DFT results

crystal	space group	case	theory	remark	result
wurtzite aluminum nitride	-	silicon at the aluminum position adjacent to titanium at the aluminum position, most stable configuration of each charge state	HSE06	not checked against measurements	lowest principal value of the elastic dipole (positive if it expands the crystal) (charge -1, Fermi level at the valence band top) -2.6 eV; middle principal value of the elastic dipole (positive if it expands the crystal) (charge -1, Fermi level at the valence band top) 11.5 eV; highest principal value of the elastic dipole (positive if it expands the crystal) (charge -1, Fermi level at the valence band top) 14.4 eV
α-alumina	-	carbon at the oxygen position adjacent to gallium at the aluminum position, most stable configuration of each charge state	HSE06	not checked against measurements	lowest principal value of the elastic dipole (positive if it expands the crystal) (charge -2, Fermi level at the valence band top) 11.9 eV; middle principal value of the elastic dipole (positive if it expands the crystal) (charge -2, Fermi level at the valence band top) 29.1 eV; highest principal value of the elastic dipole (positive if it expands the crystal) (charge -2, Fermi level at the valence band top) 32.1 eV
baddeleyite-type hafnium oxide	-	calcium at the hafnium position adjacent to hydrogen at an interstitial site, most stable configuration of each charge state	r²SCAN	not checked against measurements	lowest principal value of the elastic dipole (positive if it expands the crystal) (charge -1, Fermi level at the valence band top) 6.4 eV; middle principal value of the elastic dipole (positive if it expands the crystal) (charge -1, Fermi level at the valence band top) 8.3 eV; highest principal value of the elastic dipole (positive if it expands the crystal) (charge -1, Fermi level at the valence band top) 17.1 eV
zircon-type hafnium silicate	-	boron at the silicon position adjacent to fluorine at the oxygen position, most stable configuration of each charge state	HSEsol	the supercell may bias an open shell's anisotropy; not checked against measurements	lowest principal value of the elastic dipole (positive if it expands the crystal) (charge +1, Fermi level at the valence band top) -7.5 eV; middle principal value of the elastic dipole (positive if it expands the crystal) (charge +1, Fermi level at the valence band top) -7.2 eV; highest principal value of the elastic dipole (positive if it expands the crystal) (charge +1, Fermi level at the valence band top) 2.3 eV
4H-silicon carbide	-	oxygen at the carbon position adjacent to a silicon-on-carbon antisite, most stable configuration of each charge state	r²SCAN	not checked against measurements	lowest principal value of the elastic dipole (positive if it expands the crystal) (charge 0) 8.7 eV; middle principal value of the elastic dipole (positive if it expands the crystal) (charge 0) 24.8 eV; highest principal value of the elastic dipole (positive if it expands the crystal) (charge 0) 39.9 eV
HfZrO4	Pc	La on Zr's site next to Ti on Hf's site, an ordered alloy, in its lowest form at each charge	r²SCAN	the pair may not be bound; the supercell may bias an open shell's anisotropy; not checked against measurements	lowest principal value of the elastic dipole (positive if it expands the crystal) (charge -3, Fermi level at the valence band top) 13.4 eV; middle principal value of the elastic dipole (positive if it expands the crystal) (charge -3, Fermi level at the valence band top) 24.6 eV; highest principal value of the elastic dipole (positive if it expands the crystal) (charge -3, Fermi level at the valence band top) 31.4 eV
rhombohedral lanthanum aluminate	#167	zinc at the aluminum position, most stable configuration of each charge state	DD-r2SCAN	rough, as the host's stress is far from linear; not checked against measurements	lowest principal value of the elastic dipole (positive if it expands the crystal) (charge -1, Fermi level at the valence band top) 11.1 eV; middle principal value of the elastic dipole (positive if it expands the crystal) (charge -1, Fermi level at the valence band top) 12.8 eV; highest principal value of the elastic dipole (positive if it expands the crystal) (charge -1, Fermi level at the valence band top) 12.8 eV
wurtzite gallium nitride	#186	silicon at the gallium position adjacent to zinc at the gallium position, most stable configuration of each charge state	HSE06	not checked against measurements	lowest principal value of the elastic dipole (positive if it expands the crystal) (charge 0) -5.4 eV; middle principal value of the elastic dipole (positive if it expands the crystal) (charge 0) -5.0 eV; highest principal value of the elastic dipole (positive if it expands the crystal) (charge 0) -4.1 eV
β-gallium oxide	#12	iron at the gallium position adjacent to zinc at the gallium position, most stable configuration of each charge state	HSE06	the supercell may bias an open shell's anisotropy; not checked against measurements	lowest principal value of the elastic dipole (positive if it expands the crystal) (charge 0) -0.9 eV; middle principal value of the elastic dipole (positive if it expands the crystal) (charge 0) 1.8 eV; highest principal value of the elastic dipole (positive if it expands the crystal) (charge 0) 4.3 eV
bixbyite indium oxide	-	hafnium at the indium position adjacent to fluorine at an interstitial site, most stable configuration of each charge state	HSE06	not checked against measurements	lowest principal value of the elastic dipole (positive if it expands the crystal) (charge 0) 2.0 eV; middle principal value of the elastic dipole (positive if it expands the crystal) (charge 0) 6.7 eV; highest principal value of the elastic dipole (positive if it expands the crystal) (charge 0) 7.1 eV
alpha-quartz silica	-	hafnium at the silicon position adjacent to magnesium at the silicon position, most stable configuration of each charge state	DD-r2SCAN	the supercell may bias an open shell's anisotropy; depends on the cell's size; not checked against measurements	lowest principal value of the elastic dipole (positive if it expands the crystal) (charge -1, Fermi level at the valence band top) -10.1 eV; middle principal value of the elastic dipole (positive if it expands the crystal) (charge -1, Fermi level at the valence band top) 8.0 eV; highest principal value of the elastic dipole (positive if it expands the crystal) (charge -1, Fermi level at the valence band top) 21.5 eV
sinoite (disilicon dinitride oxide)	-	palladium at an interstitial site, lowest-energy state along the hop path	r²SCAN	not checked against measurements	lowest principal value of the elastic dipole (positive if it expands the crystal) (charge 0) 2.1 eV; middle principal value of the elastic dipole (positive if it expands the crystal) (charge 0) 2.3 eV; highest principal value of the elastic dipole (positive if it expands the crystal) (charge 0) 4.6 eV
C-type yttrium oxide	-	aluminum at the yttrium position adjacent to fluorine at the oxygen position, most stable configuration of each charge state	DD-r2SCAN	not checked against measurements	lowest principal value of the elastic dipole (positive if it expands the crystal) (charge +1, Fermi level at the valence band top) -14.5 eV; middle principal value of the elastic dipole (positive if it expands the crystal) (charge +1, Fermi level at the valence band top) -13.9 eV; highest principal value of the elastic dipole (positive if it expands the crystal) (charge +1, Fermi level at the valence band top) -10.4 eV
monoclinic zirconia	#14	titanium at the zirconium position adjacent to an oxygen vacancy, most stable configuration of each charge state	r²SCAN	not checked against measurements	lowest principal value of the elastic dipole (positive if it expands the crystal) (charge +2, Fermi level at the valence band top) -13.9 eV; middle principal value of the elastic dipole (positive if it expands the crystal) (charge +2, Fermi level at the valence band top) -4.7 eV; highest principal value of the elastic dipole (positive if it expands the crystal) (charge +2, Fermi level at the valence band top) -1.2 eV
rutile germanium dioxide	#136	aluminum at the germanium position adjacent to an oxygen vacancy, most stable configuration of each charge state	r²SCAN	not checked against measurements	lowest principal value of the elastic dipole (positive if it expands the crystal) (charge -1, Fermi level at the valence band top) -6.1 eV; middle principal value of the elastic dipole (positive if it expands the crystal) (charge -1, Fermi level at the valence band top) 1.1 eV; highest principal value of the elastic dipole (positive if it expands the crystal) (charge -1, Fermi level at the valence band top) 8.3 eV
wurtzite ZnO	P63mc	Li on Zn's site next to Si on Zn's site, in its lowest form at each charge	DD-r2SCAN	not checked against measurements	lowest principal value of the elastic dipole (positive if it expands the crystal) (charge +1, Fermi level at the valence band top) -5.6 eV; middle principal value of the elastic dipole (positive if it expands the crystal) (charge +1, Fermi level at the valence band top) -4.6 eV; highest principal value of the elastic dipole (positive if it expands the crystal) (charge +1, Fermi level at the valence band top) -3.6 eV